DFT results

Calculations on a sheet of WMoTe4 with PBEsol yield a lattice constant a of 3.412 Å, a lattice constant b of 6.259 Å and a height between the outermost atoms of 4.131 Å. Calculations on a Sb substitutional on Te (Sb(Te)) in ordered GeSe0.5Te0.5 (space group Cm) (11.1% Sb-doped) with PBEsol yield a mean distance from the doped site to its 6 nearest neighbours of 2.872 Å. With PBE, we obtain for NiPdSeTe (space group P3m1) a lowest optical phonon at the zone centre (negative if imaginary) of 76.27 cm⁻¹. Calculations on face-centered cubic Ru with PBE yield a density of states within about 0.2 eV of the Fermi level of 1.111 states/eV per atom and a mean Fermi velocity of 6.653 10⁵ m/s. With PBEsol, we obtain for a neutral H interstitial in AgP2 (space group P21/c) (24-atom cell) a largest shift of a host atom of 0.258 Å. Calculations on the (11-20) surface of CuPt-ordered In2PAs (space group R3m) (8.6 Å film) with PBE yield a mean distance to the nearest neighbour of 2.580 Å, a distance between the film's outermost nuclei of 7.168 Å and a shortest distance between two atoms of 2.546 Å. Calculations on an In substitutional on Sn (In(Sn)) in SnCu3 (space group P6_3/mmc) (1 in every 6 substituted) with PBE yield a lattice constant a of 5.597 Å, a lattice constant c of 4.314 Å, a mean distance from the doped site to its 12 nearest neighbours of 2.781 Å and a change in volume per atom of -0.086 %. With PBEsol, we obtain for a (10-10)-oriented surface of Ga2ZnNi (space group P-3m1) (13.3-Å-thick slab) a density of states at the Fermi level of 0.398 states/eV per atom.